Simulation summary

Crystal & System & Method & Remark & Result \\
\hline
SrHf₀.₂₅Ge₀.₇₅O₃/K₀.₅Na₀.₅NbO₃ heterojunction, coherently strained to (001)-oriented SrTiO₃ & - & a dielectric-dependent hybrid + SOC & this method failed a lab check: barrier for electrons & conduction band offset ΔE_c (positive if lower in SrHf₀.₂₅Ge₀.₇₅O₃) -1.443 eV \\
film of Cu₂SiSe₃(010) [Cc] on HfSe₂(0001) [P3̄m1] & - & r2SCAN+rVV10 with HSE06 band edges & - & valence band offset ΔE_v (positive if lower in HfSe₂) 0.19 eV; conduction band offset ΔE_c (positive if lower in HfSe₂) 0.60 eV \\
Ta₂B deposited on Ge(110) & - & r²SCAN & - & specific interfacial energy 1.41 J m-2 \\
film of B₆As(101̄1) [R3̄m] on GdTaO₄(010) [P2/c] & - & r2SCAN+rVV10 with HSE06 band edges & 4f levels left out & valence band offset ΔE_v (positive if lower in GdTaO₄) 2.61 eV; conduction band offset ΔE_c (positive if lower in GdTaO₄) 0.40 eV \\
film of BeSiN₂(010) [Pna2₁] on Na₂Te(110) [Fm3̄m] & - & r2SCAN+rVV10 with HSE06 band edges & - & valence band offset ΔE_v (positive if lower in Na₂Te) -1.55 eV; conduction band offset ΔE_c (positive if lower in Na₂Te) 2.23 eV \\
CaAg deposited on ZnO(0001) & - & r²SCAN & - & specific interfacial energy -2.47 J m-2 \\
a-Ga₀.₇La₀.₃O₁.₂₉N₀.₁₄–GaN interface & - & r²SCAN & a learned potential made the glass & mass density of the insulator 5.385 g/cm3; relative permittivity of the insulating film at optical frequencies 3.772 \\
crystalline HfTiN2 on amorphous HfO2 & - & r2SCAN with HSE06 band edges & a learned potential made the glass; doubtful & φ_Bp 4.367 eV \\
I4/mmm MoSi2(001) on P3221 SiO2(01-11) & - & r2SCAN+rVV10 & - & shortest nearest-neighbor distance across the interface 1.65 angstrom \\
P63/mmc Zr(0001) on P21/c La2Si2O7(011) & - & r2SCAN+rVV10 with HSE06 band edges & this method failed a lab check: a barrier's change between two metals on one substrate & φ_Bn 2.51 eV; φ_Bp 4.44 eV \\
ScNi₂(110) [Fd3̄m]/Zn₃P₂(100) [P4₂/nmc] Schottky contact & - & r2SCAN+rVV10 with HSE06 band edges & this method failed a lab check: a barrier's change between two metals on one substrate & φ_Bn 0.96 eV; φ_Bp 0.21 eV \\
Co(111) [Fm3̄m]/Ga(001) [Cmce] & - & r2SCAN+rVV10 & - & ideal work of separation 2.97 J m-2; shortest nearest-neighbor distance across the interface 2.45 angstrom; work function difference (Co minus Ga) 0.85 eV \\
Ta₃S₂(010) [Aem2]/NbB₂(0001) [P6/mmm] & - & r2SCAN+rVV10 & - & ideal work of separation 2.10 J m-2; shortest nearest-neighbor distance across the interface 2.41 angstrom; work function difference (Ta₃S₂ minus NbB₂) 0.32 eV \\
film of ZnO₂H₂(010) [P2₁2₁2₁] on HfSe₂(0001) [P3̄m1] & - & r2SCAN+rVV10 with HSE06 band edges & - & valence band offset ΔE_v (positive if lower in HfSe₂) -1.51 eV; conduction band offset ΔE_c (positive if lower in HfSe₂) 2.41 eV \\
Sr₀.₅Pb₀.₅Zr₀.₇₅Ti₀.₂₅O₃/KNbO₃ heterojunction, coherently strained to (001)-oriented KTa₀.₇₅Nb₀.₂₅O₃ & - & a dielectric-dependent hybrid + SOC & - & valence band offset ΔE_v (positive if lower in KNbO₃) 0.909 eV; computed band gap of Sr₀.₅Pb₀.₅Zr₀.₇₅Ti₀.₂₅O₃ 3.562 eV; computed band gap of KNbO₃ 2.901 eV \\
VGe2 on GaP(110) & - & r2SCAN with HSE06 band edges & this method failed its lab check & φ_Bn 1.15 eV; φ_Bp 1.08 eV \\
V(110) [Im3̄m]/CsS(101) [Immm] Schottky contact & - & r2SCAN+rVV10 with HSE06 band edges & this method failed a lab check: a barrier's change between two metals on one substrate & φ_Bn 0.28 eV; φ_Bp 2.43 eV \\
LaZn deposited on 4H-SiC(0001) & - & r2SCAN with HSE06 band edges & this method failed its lab check & φ_Bn 1.30 eV; φ_Bp 1.84 eV \\
Zr3Si2 on Si(001), with segregated Bi & - & r²SCAN & - & specific interfacial energy 1.11 J m-2 \\
Pt-for-Ni substitution at the NiSi₂/Si interface, NiSi₂(001) ∥ Si(001) & sheet concentration of 1.69×10¹⁴ atoms/cm² & r²SCAN & an idealized interface; this method failed its lab check & bulk-to-interface segregation energy ΔE_seg (NiSi₂ bulk reference) -0.13 eV; ΔΦ_Bn (doped − undoped) -0.04 eV \\
Ge-doped TiSi(010)/Si(110) interface (Ge on Si site) & sheet concentration of 1.59×10¹⁴ atoms/cm² & HSE06 & an idealized interface; the same calculation in r2SCAN failed its lab check & ΔΦ_Bn (doped − undoped) 0.00 eV \\
a-Tb₀.₉Ta₀.₁O₁.₃₇N₀.₁₅–GaN interface & - & r²SCAN & a learned potential made the glass & mass density of the insulator 7.969 g/cm3; relative permittivity of the insulating film at optical frequencies 4.113 \\
Pbca HfO2(010) on Ibam Ba2ZnBi2(010) & - & r2SCAN+rVV10 with HSE06 band edges & - & valence band offset ΔE_v (positive if lower in Ba₂ZnBi₂) -5.08 eV; conduction band offset ΔE_c (positive if lower in Ba₂ZnBi₂) 0.90 eV \\
a-Hf₀.₇Si₀.₃O₂–4H-SiC interface & - & r2SCAN with hybrid band edges & a learned potential made the glass & valence band offset (VBO, hole barrier) 2.458 eV \\
a-Zr₀.₈Ba₀.₂O₁.₁N₀.₄₇–GaN interface & - & r²SCAN & a learned potential made the glass & mass density of the insulator 5.101 g/cm3; relative permittivity of the insulating film at optical frequencies 4.762 \\
P21/m Ir4Si5(001) on Pn-3m SiC2N4(111) & - & r2SCAN+rVV10 & - & shortest nearest-neighbor distance across the interface 1.74 angstrom \\
Sn-for-Ge/Si substitution at the NiSi₀.₅Ge₀.₅(101̄)/Si₀.₅Ge₀.₅(111) heterointerface & sheet concentration of 1.88×10¹⁴ atoms/cm² & HSE06 & an idealized interface; the same calculation in r2SCAN failed its lab check & energy difference ΔE (Si site in the bulk-like region of Si₀.₅Ge₀.₅ minus main interfacial site) 0.51 eV; energy to move the dopant from the main interface site to the Ge site in the third atomic layer of Si₀.₅Ge₀.₅ 0.39 eV; impurity energy on the Si sublattice in the first atomic plane of NiSi₀.₅Ge₀.₅, referenced to the principal interfacial site 0.00 eV; energy difference ΔE (Ge site in the bulk-like region of NiSi₀.₅Ge₀.₅ minus main interfacial site) 0.47 eV \\
CuInSe₂(110) [I4̄2d]/GaAs(110) [F4̄3m] & - & r2SCAN+rVV10 & - & work of separation W_sep 1.35 J m-2; distance between the closest film and substrate atoms 2.33 angstrom; interfacial dipole step Δ_dip 0.10 eV \\
Cmcm HfGe2(001) on P63/mmc TiSe(10-10) & - & r2SCAN+rVV10 & - & ideal work of separation 1.18 J m-2; shortest nearest-neighbor distance across the interface 2.48 angstrom; work function difference (HfGe₂ minus TiSe) 0.41 eV \\
a-Al₀.₉Ge₀.₁O₁.₅₅–GaN interface & - & r2SCAN with hybrid band edges & a learned potential made the glass & valence band offset (VBO, hole barrier) 1.234 eV \\
Te-for-Ge/Si substitution at the NiSi₀.₅Ge₀.₅(101̄)/Si₀.₅Ge₀.₅(111) heterointerface & sheet concentration of 1.88×10¹⁴ atoms/cm² & HSE06 & an idealized interface; the same calculation in r2SCAN failed its lab check & bulk-to-interface segregation energy ΔE_seg (Si₀.₅Ge₀.₅ bulk reference) -2.46 eV; bulk-to-interface segregation energy ΔE_seg (NiSi₀.₅Ge₀.₅ bulk reference) -1.41 eV; partition energy in NiSi₀.₅Ge₀.₅ relative to Si₀.₅Ge₀.₅ -1.05 eV; ΔΦ_Bn (doped − undoped) -0.06 eV \\
Ti₂AlC(0001) [P6₃/mmc]/ZnSnP₂(110) [I4̄2d] & - & r2SCAN+rVV10 & this method failed a lab check: work of separation & ideal work of separation 3.35 J m-2 \\